- monoclinic C₄H₄O₂ in P2₁, no. 4, at 1 GPa: LDA m_e* 1.75 m0
- C2N2Te3 in Pnma, +1.2% biaxial strain in the (100) plane: rev-vdW-DF2 m_e* 0.61 m0
- triclinic SSe in P1, no. 1, +1% biaxial strain in the (001) plane: GLLB-SC (remark: doubtful) m_e* 1.23 m0
- cubic Ge₂HfO₆Sr in F-43m, no. 216, on the lattice of SrHfPb2O6: LDA (remark: doubtful) m_e* 0.41 m0
- orthorhombic C₂N₂S₃ in Pnma, no. 62, on the lattice of C2N2Se3: rVV10 m_e* 0.87 m0
- monoclinic BrI₂ in C2, no. 5, +1% uniaxial strain along [100]: rev-vdW-DF2 m_e* 0.69 m0
- monoclinic O₆Sb₂Zn in C2/m, no. 12: LDA m_e* 0.17 m0
- In2O3 in C2/m, at 4 GPa: GGA-PBEsol m_e* 0.13 m0 [observed: In2O3 (Ia-3) at ambient pressure: electron mass = 0.3 m_e (density-of-states)]
- cubic H₄Si in I-43m, no. 217, -1.6% biaxial strain in the (111) plane: rVV10 (remark: doubtful) m_e* 0.82 m0
- orthorhombic F₆NO₂Sb in Cmmm, no. 65: rev-vdW-DF2 (remark: doubtful) m_e* 7.66 m0
- CuCd2GaS4 in I-42m, -1.5% uniaxial strain along [001]: GGA-PBEsol m_e* 0.10 m0
- orthorhombic Cd₃GeS₃Te in Amm2, no. 38, -1.5% biaxial strain in the (001) plane: r²SCAN m_e* 0.41 m0
- ilmenite NiO₃Ti, at 12 GPa: GGA-PBEsol (remark: doubtful) m_e* 1.92 m0
- triclinic C₄H₅N₃O₂ in P1, no. 1, at 2 GPa: r²SCAN+D3(BJ) (remark: doubtful) m_e* 2.86 m0
- AgCdSbS4 in I-4: LDA m_e* 0.18 m0
- InTaO4 in Cmcm: r²SCAN m_e* 0.58 m0
- monoclinic C₃H₉IPb in P2₁/m, no. 11: rVV10 m_e* 0.66 m0
- trigonal AlAsCsH in P3m1, no. 156, +2.4% biaxial strain in the (0001) plane, other dimensions held: GGA-PBEsol m_e* 0.16 m0
- monoclinic AsGaO₄ in C2/m, no. 12: r²SCAN m_e* 0.26 m0
- monoclinic AuO₂Sr in C2/m, no. 12, -1.5% uniaxial strain along [010], other dimensions held: r²SCAN m_e* 0.52 m0
- C10H4Br4N2 in Cc: r²SCAN-L m_e* 3.71 m0
- SrSbAsO6 in P312: SCAN m_e* 0.42 m0
- orthorhombic Ag₂RaS₄Si in I222, no. 23, +3.6% shear strain between [010] and [001]: r²SCAN m_e* 0.28 m0
- O3-type CoNaO₂, +0.5% uniaxial strain along [1-100]: GLLB-SC (remark: doubtful) m_e* 1.41 m0
- C18H8N4O2 in C2/m, +2% uniaxial strain along [100]: r²SCAN+D3(BJ)-ATM (remark: doubtful) m_e* 1.47 m0
- BeCd4Te5 in I-4: GGA-PBEsol m_e* 0.09 m0
- monoclinic Al₄GaN₂P₄Sb in Cm, no. 8: r²SCAN m_e* 0.35 m0
- 8H-ZnS in P63mc, -2.4% biaxial strain in the (11-20) plane: GGA-PBEsol m_e* 0.17 m0 [observed: unstrained ZnS (phase not stated): electron mass = 0.27 m_e (300 K, zincblende and wurtzite not distinguished)]
- hexagonal Li₃N in P6/mmm, no. 191, -1.2% biaxial strain in the (0001) plane: GGA-PBEsol (remark: doubtful) m_e* 0.36 m0
- trigonal AcFeH₆Li in P3m1, no. 156, -0.5% uniaxial strain along [0001]: HSE m_e* 0.98 m0
- orthorhombic O₇TaY₃ in Cmcm, no. 63: r²SCAN-L (remark: doubtful: the result may have an error that comes from the set-up or the analysis) m_e* 1.51 m0
- rhombohedral C₂MgN₄Zn in R-3m, no. 166: LDA m_e* 0.83 m0